decomposition step of surface-bound cyclic CH(CH2CH3)CH2CH2CH2CH2 to cyclic C(CH2CH3)CH2CH2CH2CH2 plus adsorbed H on Ru(0001) by harmonic transition-state theory on rev-vdW-DF2 (remark: this method missed its lab check on barriers) -> log10(k_f/s⁻¹) at 200 °C 4.9, log10(k_f/s⁻¹) at 300 °C 6.2, log10(k_f/s⁻¹) at 400 °C 7.2, lg(k_rev/s⁻¹) at 300 °C, site-normalised, unit coverages 6.5, log10 of the reactive uptake coefficient per gas-surface collision at T = 300 °C -3.1
reaction [CH3][N]1[Si]2[N]([CH3])[C]12[CH3]* → cyclo[C(CH3)(NCH3)N(CH3)Si]* on Ir(111) by harmonic transition-state theory on RPBE//rev-vdW-DF2 (remark: only an estimate, as no saddle converged; further bonds break past the saddle) -> log10(k_f/s⁻¹) at 200 °C -4.3, log10(k_f/s⁻¹) at 300 °C -1.9, log10(k_f/s⁻¹) at 400 °C -0.1, log10(k_rev/s⁻¹) at 300 °C 13.1
loss of one H atom from adsorbed CH2NH to the Ni/Si-terminated NiSi(111) surface, leaving CHNH* and H* by harmonic transition-state theory on RPBE//rev-vdW-DF2 -> log10(k_f/s⁻¹) at 200 °C 5.6, log10(k_f/s⁻¹) at 300 °C 7.0, log10(k_f/s⁻¹) at 400 °C 8.0, lg(k_rev/s⁻¹) at 300 °C, site-normalised, unit coverages 8.3, log10 of the reactive uptake coefficient per gas-surface collision at T = 300 °C 0.0
the reaction N2* → 2 N* on Mo(110) precovered with 16.9 Si per nm², 1.12 nm² cell by harmonic transition-state theory on optB88-vdW//rev-vdW-DF2 (remark: the same calculation in rev-vdW-DF2 missed its lab check on clean surfaces' barriers; the barrier may be too high, as the path starts above the reactants' lowest state; a lower path, on which other bonds change too, may exist) -> log10(k_f/s⁻¹) at 200 °C -5.0, log10(k_f/s⁻¹) at 300 °C -2.6, log10(k_f/s⁻¹) at 400 °C -0.9, lg(k_rev/s⁻¹) at 300 °C, site-normalised, unit coverages -13.2, log10 of the reactive uptake coefficient per gas-surface collision at T = 300 °C -14.4
the reaction AlBrCl3* → AlCl3* + Br* on Al-terminated γ-TiAl(110) by harmonic transition-state theory on r2SCAN+rVV10//rev-vdW-DF2 (remark: the same calculation in rev-vdW-DF2 missed its lab check on barriers; the slab's lower magnetic state isn't used) -> log10(k_f/s⁻¹) at 200 °C 2.9, log10(k_f/s⁻¹) at 300 °C 4.6, log10(k_f/s⁻¹) at 400 °C 5.8, lg(k_rev/s⁻¹) at 300 °C, site-normalised, unit coverages 1.1
the reaction SiIN(CH3)2* → SiN(CH3)2* + I* on Si-terminated tetragonal MoSi2(112) by harmonic transition-state theory on optB88-vdW//rev-vdW-DF2 (remark: the same calculation in rev-vdW-DF2 missed its lab check on barriers) -> log10(k_f/s⁻¹) at 200 °C 10.8, log10(k_f/s⁻¹) at 300 °C 11.0, log10(k_f/s⁻¹) at 400 °C 11.2, lg(k_rev/s⁻¹) at 300 °C, site-normalised, unit coverages 9.6
dissociation of adsorbed CH2CHCCHCHCHC into adsorbed CHCHCCHCHCHC and H on Rh(111) by harmonic transition-state theory on RPBE//rev-vdW-DF2 -> log10(k_f/s⁻¹) at 200 °C 8.3, log10(k_f/s⁻¹) at 300 °C 9.1, log10(k_f/s⁻¹) at 400 °C 9.7, lg(k_rev/s⁻¹) at 300 °C, site-normalised, unit coverages 8.0
the reaction MoN(PF3)2* → Mo(PF3)2* + N* on Mo/N-terminated β-Mo2N(001) by harmonic transition-state theory on RPBE//rev-vdW-DF2 -> log10(k_f/s⁻¹) at 200 °C 5.8, log10(k_f/s⁻¹) at 300 °C 7.0, log10(k_f/s⁻¹) at 400 °C 7.8, lg(k_rev/s⁻¹) at 300 °C, site-normalised, unit coverages 6.4
dissociation of adsorbed CO into adsorbed C and O atoms on the Al/Ir-terminated IrAl(110) surface by harmonic transition-state theory on optB88-vdW//rev-vdW-DF2 (remark: the same calculation in rev-vdW-DF2 missed its lab check on barriers) -> log10(k_f/s⁻¹) at 200 °C -17.2, log10(k_f/s⁻¹) at 300 °C -12.1, log10(k_f/s⁻¹) at 400 °C -8.5, lg(k_rev/s⁻¹) at 300 °C, site-normalised, unit coverages 0.9, log10 of the reactive uptake coefficient per gas-surface collision at T = 300 °C -10.0
the reaction NH* → H* + N* on Co/Si-terminated CoSi2(110) by harmonic transition-state theory on RPBE//rev-vdW-DF2 -> log10(k_f/s⁻¹) at 200 °C -3.9, log10(k_f/s⁻¹) at 300 °C -0.9, log10(k_f/s⁻¹) at 400 °C 1.2, lg(k_rev/s⁻¹) at 300 °C, site-normalised, unit coverages 7.3
HCl* → Cl* + H* on Si-terminated TiSi2(111) in the C54 structure by harmonic transition-state theory on rev-vdW-DF2 (remark: this method missed its lab check on barriers) -> log10(k_f/s⁻¹) at 200 °C 11.1, log10(k_f/s⁻¹) at 300 °C 11.2, log10(k_f/s⁻¹) at 400 °C 11.2, lg(k_rev/s⁻¹) at 300 °C, site-normalised, unit coverages 3.4, log10 of the reactive uptake coefficient per gas-surface collision at T = 300 °C -1.0
ring ligand loss from adsorbed Ta(cyclo[CCHCHCHCH])(CO)4 to give Ta(CO)4* and cyclo[CCHCHCHCH]* on the Si termination of TaSi2(10-12) by harmonic transition-state theory on optB88-vdW//rev-vdW-DF2 (remark: the same calculation in rev-vdW-DF2 missed its lab check on barriers; the surface itself rearranges; the barrier may be far too high, as the path may not begin at the reactant's lowest pose) -> log10(k_f/s⁻¹) at 200 °C 5.4, log10(k_f/s⁻¹) at 300 °C 7.3, log10(k_f/s⁻¹) at 400 °C 8.6, lg(k_rev/s⁻¹) at 300 °C, site-normalised, unit coverages 2.6